Simulation summary

We ran r²SCAN on a learned potential's paths on Pt interstitial migration in Pt2Si [I4/mmm] (path: the easiest) and found that its migration barrier is 1.03 eV.

We ran HSE06 hybrid DFT on Si interstitial migration in GaN (q=+4) (remark: In r2SCAN another form that isn't compact lies up to 0.1 eV below the one that the barrier counts from) and found that its migration barrier (within the (0 0 1) plane) is 1.89 eV.

When Sb interstitial migration in ZrO2 (monoclinic, q=+5) is calculated with RPA+ on r²SCAN's orbitals (remark: r2SCAN's barrier changed by -0.31 eV from the smaller supercell to the larger, so it may not be converged in the cell's size; this method missed its lab check), the migration barrier (along [1 0 1]) is 2.42 eV.

When Si migration by the interstitial mechanism in ZnTe (zinc-blende, charge +2) is calculated with RPA+ on HSE06's orbitals (remark: this method missed its lab check), the migration barrier (in all three dimensions) is 1.22 eV.

When vacancy-mediated N diffusion on the C sublattice in SiC (3C, q=+1) is calculated with RPA+ on r²SCAN's orbitals (remark: this method missed its lab check), the migration barrier (in all three dimensions) is 4.04 eV.

We ran HSE06 hybrid DFT on Br migration by the interstitial mechanism in GaP [F-43m] (zinc-blende, charge -1) (remark: The lowest form's or the saddle's largest moves, in the smaller cell and then in HSE06, add up to over 0.8 Å, so HSE06's value is less sure) and found that its migration barrier (in all three dimensions) is 1.02 eV.

We ran r²SCAN on a learned potential's paths on Si vacancy migration in ordered TiGe0.125Si0.875 [P-1] (path: the easiest) and found that its migration barrier is 1.02 eV.

When H interstitial migration in YOF [R-3m] (rhombohedral, q=+1) is calculated with HSE06 hybrid DFT, the migration barrier (within the (0 0 1) plane) is 0.38 eV.

We ran RPA+ on HSE06's orbitals on Ag interstitial migration in Si (q=+1) and found that its migration barrier (in all three dimensions) is 0.40 eV.

We ran r2SCAN meta-GGA on Mg migration by the interstitial mechanism in ZnS [F-43m] (zinc-blende, charge +2) and found that its migration barrier (in all three dimensions) is 0.91 eV.

When He interstitial migration in MgO (q=0) is calculated with RPA+ on HSE06's orbitals (remark: this method missed its lab check), the migration barrier (in all three dimensions) is 0.75 eV.

When Br interstitial migration in GeO2 [P4_2/mnm] (rutile, q=-1) is calculated with r2SCAN meta-GGA, the migration barrier (in all three dimensions) is 1.07 eV.

We ran HSE06 hybrid DFT on Au migration by the interstitial mechanism in SiGe (ordered zinc-blende, charge +1) and found that its migration barrier (in all three dimensions) is 0.31 eV.

We ran RPA+ on r²SCAN's orbitals on B interstitial migration in InP (q=+3) (remark: The lowest form's or the saddle's largest moves, in the smaller cell and then in HSE06, add up to over 0.8 Å, so HSE06's value is less sure) and found that its migration barrier (in all three dimensions) is 1.16 eV.

When vacancy-mediated Ti diffusion on the Hf sublattice in HfO2 [Pca2_1] (polar orthorhombic, q=-4) is calculated with r2SCAN meta-GGA, the migration barrier (along [0 0 1]) is 2.38 eV, the top of the highest hop in which the guest moves is 2.33 eV, the upper bound on the migration barrier (within the (0 1 0) plane) is 2.80 eV and the upper bound on the migration barrier (in all three dimensions) is 4.36 eV.

We ran r2SCAN meta-GGA on Cu migration by the interstitial mechanism in BeO [P63mc] (wurtzite, charge +1) and found that its migration barrier (within the (0 0 1) plane) is 0.41 eV and its upper bound on the migration barrier (in all three dimensions) is 0.88 eV.

We ran r2SCAN meta-GGA on Sn migration by the interstitial mechanism in Ga2O3 [C2/m] (β-phase, charge +4) (remark: r2SCAN's barrier changed by +0.36 eV from the smaller supercell to the larger, so it may not be converged in the cell's size; In r2SCAN a form with the displaced host atom further from the guest, or the host further rearranged, lies up to 0.5 eV below the lowest compact form) and found that its migration barrier (along [0 0 1]) is 1.11 eV, its upper bound on the migration barrier (within the (1 0 0) plane) is 2.13 eV and its upper bound on the migration barrier (in all three dimensions) is 2.27 eV.

When Cr interstitial migration in CaF2 [Fm-3m] (fluorite-type, q=+1, unpaired electrons: 5) is calculated with r2SCAN meta-GGA (remark: r2SCAN's barrier changed by -0.31 eV from the smaller supercell to the larger, so it may not be converged in the cell's size), the migration barrier (in all three dimensions) is 1.55 eV.

When Ca migration by the vacancy mechanism in BaCaV2O7 [Pnma] (charge: 2, path: the easiest) is calculated with r²SCAN on a learned potential's paths, the migration barrier is 1.36 eV.

When Sr vacancy migration in Sr2SnO4 [Cmce] (ion charge: 2, path: the easiest) is calculated with r²SCAN on a learned potential's paths, the migration barrier is 1.16 eV.

We ran r²SCAN on a learned potential's paths on Zn interstitial migration in Zn3WN4 [Pmn2_1] (ion charge: 2, path: the easiest) and found that its migration barrier is 0.26 eV.

When Li interstitial migration in BN (hexagonal, q=+1) is calculated with RPA+ on r²SCAN's orbitals (remark: this method missed its lab check), the migration barrier (within the (0 0 1) plane) is 0.44 eV.

We ran r2SCAN meta-GGA on He interstitial migration in C (diamond-cubic, q=0) and found that its migration barrier (in all three dimensions) is 2.25 eV.

We ran r²SCAN on a learned potential's paths on Cu migration by the vacancy mechanism in monoclinic Cu2SiS3 [Cc] (charge: 1, path: the easiest) and found that its migration barrier is 0.66 eV.